Computed values

When an O atom (bonded to 1 Ga and 3 Zn; 2.99 Å from the defect) at interstitial H (charge -1; as H on metal; nearest metals Zn at 1.6 Å, Zn at 1.8 Å, Ga at 2.9 Å, Zn at 3.2 Å and Zn at 3.3 Å) in a-Ga-Zn-O (cation ratio Ga:Zn = 1:1) is calculated with HSE06 on r²SCAN geometries (remark: such values missed their lab check; a learned potential made the glass; usually not the lowest form at this charge), the quadrupole coupling C_Q of ¹⁷O is 1.72 MHz.
We ran r2SCAN on the Va(O)–Lu(Hf) complex in m-HfO2 (O site (3 × Hf, 2.04–2.14 Å), q = +1) and found that its Bader charge of O (one atom 2.1 Å from the defect's centre) is -1.32 e, its Bader charge of O (one atom 2.2 Å from the defect's centre) is -1.32 e, its Bader charge of O (mean over 2 atoms 2.4 Å from the defect's centre) is -1.36 e, its Bader charge of Hf (one atom 2.8 Å from the defect's centre) is 2.61 e, its Bader charge of O (one atom 2.8 Å from the defect's centre) is -1.33 e and its Bader charge of O (mean over 4 atoms 3.1 Å from the defect's centre) is -1.34 e.
When a surface O atom (bonded to 2 Ga, and to Si of the adsorbate; 0.6 Å below the adsorbate-free surface's top heavy atom) beside the adsorbed product of the step O-H* + Si2Cl6 → O-Si(SiCl3)Cl2* + HCl (SiCl3 = trichlorosilyl) on hydroxyl-terminated beta-Ga2O3 (010) surface carrying 5.8 OH/nm² at terminal sites and 5.8 OH/nm² at bridging sites (coverage = 0.73/nm2) is calculated with r²SCAN on r²SCAN+rVV10 geometries (remark: the product may have lower forms), the Bader charge of O (ground state) is -1.45 e and the Bader charge of O (with the core hole, counting its charge) is -0.87 e.
When Cu on La's site in hexagonal La2O3 (P-3m1) (net spin 1 μB at charge +1 and 0 μB at charge 0) is calculated with DD-r²SCAN (remark: it has rearranged away from the named sites; the same atoms are lower as another defect; the host also self-traps holes; such barriers missed their lab check, and real ones can be far lower), the Marcus capture barrier (hole capture at charge 0) is 0.00 eV.
We ran rev-vdW-DF2 on the reaction CH2OH* → CH2* + OH* on Mo/Si-terminated tetragonal MoSi2(110) (remark: not checked against measurements) and found that its reaction energy (each species adsorbed separately) is -1.29 eV.
When an O atom (bonded to 3 In and 1 Zn; 3.53 Å from the defect) at interstitial H (charge -1; as a hydroxyl; nearest metals In at 2.3 Å, Zn at 2.4 Å, In at 2.5 Å, In at 2.7 Å and In at 2.9 Å) in amorphous In-Ga-Zn-O (In:Ga:Zn = 10:1:1) is calculated with LAK on r²SCAN geometries (remark: such values missed their lab check; a learned potential made the glass; it may ionize in a larger cell; metals trap two of the electrons, and in HSE06 such forms are almost never as stable as charge +1; includes a lasting rearrangement of the glass), the quadrupole coupling C_Q of ¹⁷O is -2.82 MHz.
We ran r²SCAN+rVV10 on Ga+P co-substituted Hf0.5Zr0.5O2 with the tetragonal P42/nmc structure (cation-site fractions: 9.38% Ga, 9.38% P) (fully relaxed, single Hf13Zr13Ga3P3O64 SQS) (remark: the tetragonal cell is distorted, and is tetragonal only on average) and found that its volume per cation site is 32.96 Å³.
When interstitial Br in TaC (Fm-3m) (Br takes a site of C and pushes that atom out, under 1 bar of Br2, if no compound forms) is calculated with RPBE on rescaled r²SCAN geometries (remark: not checked against measurements; the small cell strains the interstitial, raising its energy), the log10 of the solubility in Br atoms per host atom (100 °C) is -148.7, the log10 of the solubility in Br atoms per host atom (400 °C) is -84.4 and the log10 of the solubility in Br atoms per host atom (800 °C) is -54.5.